First-principles data

Q: What does r²SCAN give for Tl2Zr3OF12 (R-3m)?
A: The nearest neighbours (Zr–F) is 2.00 Å, the nearest neighbours (Zr–O) is 2.07 Å and the nearest neighbours (Tl–F) is 2.72 Å.

Task: estimate the r²SCAN result for Ti5NbRh4 (P4/mmm).
Answer: wavelength (dip in reflectance) 480 nm and reflectance (dip in reflectance) 45 %